DFT results

Within r²SCAN+rVV10, Zn3Te2Se in Cc is found to have a lattice thermal conductivity along the most conductive direction at 300 K (BTE, r2SCAN) of 11.40 W/(m·K). Ta3Rh5BiSm4Na3O24 in P2_1/m was studied in r²SCAN, of the electrons alone, at long wavelengths, where its index of refraction (n) equals 2.682 and its linear birefringence equals 0.066. Within r²SCAN+rVV10, Sn2CdHgCs4 in Pmma is found to have a magnetic moment per atom of 0.00 μB per atom. RuWO4 in Pnc2 was studied in r²SCAN+U, where its ρ equals 9.14 g/cm^3 and its electronic density of states at the Fermi level N(E_F) equals 0.146 per eV per atom.